Calculated properties

- TiAl4 [R-3m], (11-20) surface, 7.3 Å film: PBE (remark: doubtful) density of electronic states g(E) within roughly 0.2 eV on either side of the Fermi level 0.586 states/eV per atom
- orthorhombic LaYHf₂O₇ [Imma], Hf_La⁰, 44-atom supercell: PBEsol average outward displacement of the defect's nearest neighbors -0.219 angstrom, maximum atomic displacement in the host lattice 0.266 angstrom
- trigonal InAlP₂ [P3m1]: PBE maximum zone-centre vibrational frequency of the computational cell 400.8 cm-1
- GaAlN2 [Pmc21], (010) surface, 5.5 Å film: HSE06@PBE calculated Eg^dir 3.554 eV
- hexagonal TaNb₃N₄ [P6̄m2], B_N (next to 6 Nb), 1 out of 16: PBEsol (remark: doubtful) density of electronic states g(E) within roughly 0.4 eV on either side of the Fermi level 0.235 states/eV per atom
- monoclinic GeSi₅N₈ [Pm], Se_N (site 8 of 8), 1 out of 16: PBE cell length a 7.912 angstrom, unit cell dimension b 3.015 angstrom, lattice parameter c 7.986 angstrom, ⟨dNN⟩ (dopant site, 3-fold coordination) 2.221 angstrom, relative change in volume per atom 6.427 %
- CeAgZnAs2 [P3m1]: PBE net magnetic moment μ 0.20 μB per atom
- CuPt-ordered GaAlAs₂, (112̄0) slab, 12.1 Å thick film: HSE06@PBE calculated Eg^dir 1.918 eV